{"compound": "isolated Zn adatom at the A-type step (square microfacet) of Cu(111)", "method": "transition-state theory on PBEsol with r2SCAN+rVV10's prefactor", "remark": "the same calculation in r2SCAN+rVV10 missed its lab check on barriers", "rate per path of hopping along the step's foot (25 °C) [s⁻¹]": 7.2e+07, "rate per path of hopping along the step's foot (100 °C) [s⁻¹]": 6.3e+08, "rate per path of hopping along the step's foot (250 °C) [s⁻¹]": 7.5e+09, "rate per path of hopping along the step's foot (400 °C) [s⁻¹]": 3e+10}
{"compound": "isolated Zn adatom at the A-type step (square microfacet) of Pd(111)", "method": "transition-state theory on PBEsol", "remark": "the same calculation in r2SCAN+rVV10 missed its lab check on barriers", "rate per path of hopping along the step's foot (25 °C) [s⁻¹]": 55000, "rate per path of hopping along the step's foot (100 °C) [s⁻¹]": 2.1e+06, "rate per path of hopping along the step's foot (250 °C) [s⁻¹]": 1.4e+08, "rate per path of hopping along the step's foot (400 °C) [s⁻¹]": 1.4e+09}
{"compound": "isolated In adatom at the A-type step (square microfacet) of Ag(111)", "method": "transition-state theory on r2SCAN+rVV10", "remark": "this method missed its lab check on barriers", "rate per path of hopping along the step's foot (25 °C) [s⁻¹]": 6e+08, "rate per path of hopping along the step's foot (100 °C) [s⁻¹]": 3.1e+09, "rate per path of hopping along the step's foot (250 °C) [s⁻¹]": 2e+10, "rate per path of hopping along the step's foot (400 °C) [s⁻¹]": 5.5e+10}